RPBE on r2SCAN geometries predicts that interstitial Ge (Ge_i) diffusion in CTi [Fm-3m, No. 225] (remark: not checked against measurements) has a migration barrier (in all three dimensions) of 3.72 eV, a solution energy at the highest saddle (against bulk Ge) of 9.63 eV, an energy of the true interstitial above the lowest form, where it takes a host atom's site of 1.68 eV and a migration barrier as a true interstitial, never resting on a host atom's site of 2.04 eV.
DFT (r2SCAN) predicts that Li migration by the interstitial mechanism in Nb4N3 [I4/mmm] (remark: not checked against measurements) has a migration barrier (within the (001) plane) of 1.53 eV, a migration barrier (in all three dimensions) of 1.91 eV and a solution energy at the highest saddle (against bulk Li) of 5.02 eV.
optB86b-vdW on r2SCAN geometries gives interstitial Na (Na_i) diffusion in NiSi2 [Fm-3m, No. 225] (remark: not checked against measurements) a migration barrier (in all three dimensions) of 2.14 eV and a solution energy at the highest saddle (against bulk Na) of 5.13 eV.
PBEsol on r2SCAN geometries gives vacancy-mediated Mo diffusion in NTa [P-62m, No. 189] (on Ta's site, paired with a vacancy of Ta) (remark: not checked against measurements; activation energies built on it missed their lab check) a migration barrier (within the (001) plane) of 4.42 eV, a upper bound on the migration barrier (in all three dimensions) of 5.30 eV and a top of the highest hop in which the guest moves (above the lowest guest-vacancy pair) of 3.90 eV.
PBEsol on r2SCAN geometries gives Ag migration by the vacancy mechanism in Mo3Al [Pm-3n] (on Mo's site, paired with a vacancy of Mo) (remark: not checked against measurements; an upper bound; activation energies built on it missed their lab check) a migration barrier (along [010]) of 3.69 eV, a upper bound on the migration barrier (in all three dimensions) of 4.19 eV and a top of the highest hop in which the guest moves (above the lowest guest-vacancy pair) of 2.48 eV.
DFT (r2SCAN) predicts that interstitial Sb (Sb_i) diffusion in CoSi2 [Fm-3m, No. 225] (remark: not checked against measurements; a lower, disordered structure isn't counted) has a migration barrier (in all three dimensions) of 2.38 eV and a solution energy at the highest saddle (against bulk Sb) of 6.19 eV.
DFT (r2SCAN) gives vacancy-mediated Pt diffusion in CHf [Fm-3m, No. 225] (on C's site, paired with a vacancy of C) (remark: not checked against measurements; activation energies built on it missed their lab check) a migration barrier (in all three dimensions) of 4.07 eV and a top of the highest hop in which the guest moves (above the lowest guest-vacancy pair) of 2.05 eV.
hybrid DFT (HSE06) gives diffusion of the Bi_C-V_C complex in C [Fd-3m, No. 227] (path: the lowest for long-range travel, charge -1) (remark: depends on the cell's size) a migration barrier of 10.89 eV.
PBEsol on r2SCAN geometries predicts that interstitial Be (Be_i) diffusion in NZr [Fm-3m, No. 225] (remark: not checked against measurements) has a migration barrier (in all three dimensions) of 1.37 eV and a solution energy at the highest saddle (against bulk Be) of 5.81 eV.
optB86b-vdW on r2SCAN geometries gives La migration by the vacancy mechanism in RuSi [Pm-3m] (on Si's site, paired with a vacancy of Si) (remark: not checked against measurements; activation energies built on it missed their lab check) a migration barrier (in all three dimensions) of 1.41 eV and a top of the highest hop in which the guest moves (above the lowest guest-vacancy pair) of 0.87 eV.
optB86b-vdW on r2SCAN geometries gives interstitial In (In_i) diffusion in CMo2 [Pbcn, No. 60] (axes a < c < b) (remark: not checked against measurements) a migration barrier (along [001]) of 0.55 eV, a migration barrier (in all three dimensions) of 1.75 eV and a solution energy at the highest saddle (against bulk In) of 8.14 eV.
RPBE on r2SCAN geometries gives K migration by the vacancy mechanism in Os [P63/mmc] (on Os's site, paired with a vacancy of Os) (remark: not checked against measurements) a migration barrier (within the (001) plane) of 3.11 eV, a upper bound on the migration barrier (in all three dimensions) of 3.27 eV, a top of the highest hop in which the guest moves (above the lowest guest-vacancy pair) of 3.11 eV and a solute-vacancy binding energy (positive if they attract) of 1.59 eV.
optB86b-vdW on r2SCAN geometries predicts that vacancy-mediated Cd diffusion in NNb [P-6m2, No. 187] (on N's site, paired with a vacancy of N) (remark: not checked against measurements; an upper bound; a structure wasn't relaxed in its final electronic state; activation energies built on it missed their lab check) has a migration barrier (within the (001) plane) of 2.79 eV, a upper bound on the migration barrier (in all three dimensions) of 4.19 eV and a top of the highest hop in which the guest moves (above the lowest guest-vacancy pair) of 1.30 eV.
RPBE predicts that diffusion of the interstitial N along the (103)[010] symmetric tilt grain boundary in C11b WSi2 (remark: not checked against measurements) has a migration barrier (along [010]) of 0.78 eV, a migration barrier (along [-301]) of 1.89 eV, a migration barrier in the easiest direction minus the bulk's of -0.03 eV and a migration barrier in the easiest direction minus the bulk's, plus the segregation energy of -1.32 eV.
optB86b-vdW on r2SCAN geometries predicts that vacancy-mediated Os diffusion in AlSc [Pm-3m, No. 221] (on Al's site, paired with a vacancy of Al) (remark: not checked against measurements; activation energies built on it missed their lab check) has a migration barrier (in all three dimensions) of 2.88 eV and a top of the highest hop in which the guest moves (above the lowest guest-vacancy pair) of 2.88 eV.
optB86b-vdW on r2SCAN geometries predicts that Zr migration by the vacancy mechanism in Ti2AlC [P63/mmc] (on Al's site, paired with a vacancy of Al) (remark: not checked against measurements; an upper bound; activation energies built on it missed their lab check) has a migration barrier (within the (001) plane) of 0.85 eV and a top of the highest hop in which the guest moves (above the lowest guest-vacancy pair) of 0.52 eV.
RPBE gives diffusion of the pair of substitutional Mg and a vacancy on Ni sites along the (011) twin boundary in MnP-type NiSi (remark: not checked against measurements; a path might leave an antisite behind) a migration barrier (along [100]) of 1.79 eV, a migration barrier (along [01-1]) of 2.27 eV, a migration barrier in the easiest direction minus the bulk's of -0.29 eV and a migration barrier in the easiest direction minus the bulk's, plus the segregation energy of -1.14 eV.
DFT (PBEsol) gives interstitial P (P_i) diffusion in bixbyite O3Y2 (path: the lowest for long-range travel, charge -1) (remark: not checked against measurements) a migration barrier of 1.05 eV.
PBEsol on r2SCAN geometries gives Y migration by the vacancy mechanism in WC [P-6m2] (on W's site, paired with a vacancy of W) (remark: not checked against measurements; activation energies built on it missed their lab check) a migration barrier (within the (001) plane) of 4.49 eV, a upper bound on the migration barrier (in all three dimensions) of 4.58 eV and a top of the highest hop in which the guest moves (above the lowest guest-vacancy pair) of 1.42 eV.
DFT (r2SCAN) predicts that vacancy-mediated Sn diffusion in NNb2 [P-31m, No. 162] (on Nb's site, paired with a vacancy of Nb) (remark: not checked against measurements; activation energies built on it missed their lab check) has a migration barrier (within the (001) plane) of 3.52 eV, a upper bound on the migration barrier (in all three dimensions) of 3.96 eV and a top of the highest hop in which the guest moves (above the lowest guest-vacancy pair) of 1.11 eV.
DFT (r2SCAN) gives vacancy-mediated Be diffusion in Zr [P6_3/mmc, No. 194] (on Zr's site, paired with a vacancy of Zr) (remark: not checked against measurements) a migration barrier (within the (001) plane) of 1.00 eV, a upper bound on the migration barrier (in all three dimensions) of 1.07 eV, a top of the highest hop in which the guest moves (above the lowest guest-vacancy pair) of 1.00 eV and a solute-vacancy binding energy (positive if they attract) of 0.01 eV.
DFT (PBEsol) predicts that V_TiV_Si in SiTi [Pnma, No. 62] (remark: the same calculation in r2SCAN missed its lab check on diffusion in compounds; the path runs obliquely to this direction) has a migration barrier (along c) of 1.88 eV and an activation energy of diffusion, formation plus migration (along c, stoichiometric crystal at 300 °C) of 5.87 eV.
PBEsol on r2SCAN geometries predicts that vacancy-mediated Ir diffusion in Si2Ti [Cmcm, No. 63] (on Si's site, paired with a vacancy of Si, axes a < c < b) (remark: not checked against measurements; activation energies built on it missed their lab check) has a migration barrier (within the (010) plane) of 1.25 eV, a upper bound on the migration barrier (in all three dimensions) of 2.53 eV and a top of the highest hop in which the guest moves (above the lowest guest-vacancy pair) of 1.25 eV.
DFT (r2SCAN) predicts that Re migration by the vacancy mechanism in CuAl2 [I4/mcm] (on Al's site, paired with a vacancy of Al) (remark: not checked against measurements; activation energies built on it missed their lab check) has a migration barrier (within the (110) plane) of 1.29 eV, a upper bound on the migration barrier (in all three dimensions) of 1.46 eV and a top of the highest hop in which the guest moves (above the lowest guest-vacancy pair) of 1.29 eV.
PBEsol on r2SCAN geometries predicts that vacancy-mediated Ca diffusion in RhSi [Pnma, No. 62] (on Si's site, paired with a vacancy of Si, axes b < a < c) (remark: not checked against measurements; an upper bound; activation energies built on it missed their lab check) has a migration barrier (along [010]) of 1.93 eV, a upper bound on the migration barrier (in all three dimensions) of 2.81 eV and a top of the highest hop in which the guest moves (above the lowest guest-vacancy pair) of 0.48 eV.
optB86b-vdW on r2SCAN geometries predicts that vacancy-mediated Zr diffusion in Al3Nb [I4/mmm, No. 139] (on Al's site, paired with a vacancy of Al) (remark: not checked against measurements; activation energies built on it missed their lab check) has a migration barrier (within the (001) plane) of 1.28 eV, a upper bound on the migration barrier (in all three dimensions) of 1.73 eV and a top of the highest hop in which the guest moves (above the lowest guest-vacancy pair) of 1.28 eV.
DFT (r2SCAN) predicts that diffusion of the pair of substitutional Cl and a vacancy on Al sites along the Σ5 (310)[001] symmetric tilt grain boundary in L12 Al3Sc (remark: not checked against measurements; may depend on the cell's width) has a migration barrier (along [1-30]) of 2.35 eV, a migration barrier in the easiest direction minus the bulk's of -0.04 eV and a migration barrier in the easiest direction minus the bulk's, plus the segregation energy of -2.51 eV.
PBEsol on r2SCAN geometries gives vacancy-mediated vanadium diffusion in Al2Au [Fm-3m, No. 225] (on Al's site, paired with a vacancy of Al) (remark: not checked against measurements; activation energies built on it missed their lab check) a migration barrier (in all three dimensions) of 1.28 eV and a top of the highest hop in which the guest moves (above the lowest guest-vacancy pair) of 1.28 eV.
optB86b-vdW on r2SCAN geometries gives interstitial Li (Li_i) diffusion in NV [P-6m2, No. 187] (remark: not checked against measurements; a structure wasn't relaxed in its final electronic state) a migration barrier (along [001]) of 3.60 eV, a upper bound on the migration barrier (in all three dimensions) of 4.51 eV and a solution energy at the highest saddle (against bulk Li) of 6.87 eV.
PBEsol on r2SCAN geometries gives vacancy-mediated Au diffusion in W [Pm-3n, No. 223] (on W's site, paired with a vacancy of W) (remark: not checked against measurements) a migration barrier (in all three dimensions) of 3.40 eV, a top of the highest hop in which the guest moves (above the lowest guest-vacancy pair) of 2.26 eV and a solute-vacancy binding energy (positive if they attract) of 0.49 eV.
DFT (r2SCAN) predicts that vacancy-mediated Ag diffusion in IrSi [Pnma, No. 62] (on Si's site, paired with a vacancy of Si, axes b < a < c) (remark: not checked against measurements; activation energies built on it missed their lab check) has a migration barrier (along [010]) of 1.12 eV, a upper bound on the migration barrier (in all three dimensions) of 2.13 eV and a top of the highest hop in which the guest moves (above the lowest guest-vacancy pair) of 0.32 eV.
PBEsol on r2SCAN geometries gives V migration by the interstitial mechanism in Ta4N3 [I4/mmm] (vacancy-ordered rock-salt structure) (remark: not checked against measurements) a migration barrier (in all three dimensions) of 2.83 eV and a solution energy at the highest saddle (against bulk V) of 8.87 eV.